[r²SCAN] Ru segregant at the N-terminated Mo(110)/TiN(111) coincidence interface, solute on the most open Mo site, one per 0.98 nm², 14:13 cell match, 0.8° rotation, TiN strain 0.2% and -2.7% (remark: not checked against measurements; an idealized interface, with no sites tried inside the TiN): segregation energy relative to a substitutional site in bulk Mo (negative = favorable segregation) = -0.34 eV
[r²SCAN] bcc Mo Σ5 (001) twist grain boundary containing Cr, substitutional at the most open Mo site, one solute per 0.99 nm² (remark: this method missed its lab check): segregation energy relative to a substitutional site in bulk Mo (negative = favorable segregation) = -0.04 eV